DFT results

compound  theory  result
BAs doped to 10^15.7 cm⁻³ with magnesium, grown at 1600 °C in 10^−1 bar of hydrogen with the anion chemical potential a fraction 1 of the way from the anion-poor to the anion-rich limit, and subsequently annealed at 1000 °C  VASP (PBEsol)  log10 of the holes per cm³ 17.63; acceptor level 0.0849 eV; log10 of the compensating charge per cm³ 14.92; log10 of the solubility per cm³ 13.33; supersaturation 0.881 eV
ZnTe–35% CdTe solid solution with 10^17 cm⁻³ As doping, grown at 900 °C (anion share 0)  Ours   (r²SCAN)  log10 of the holes per cm³ 17.44; log10 of the solubility per cm³ 20.10; supersaturation -1.32 eV
SnSe with 40% SnS, doped with 10^20.3 cm⁻³ Na, grown at 600 °C with anion share 0.9  VASP (PBEsol with hybrid band edges)  log10 of the holes per cm³ 20.30; acceptor level 0.00154 eV; log10 of the solubility per cm³ 20.29; supersaturation 0.00489 eV
ZnSe, doped with 10^15.87 cm⁻³ N, grown at 900 °C with anion share 0.45  VASP (PBEsol)  log10 of the holes per cm³ 16.14; acceptor level 0.0820 eV; log10 of the compensating charge per cm³ 12.33; supersaturation -0.316 eV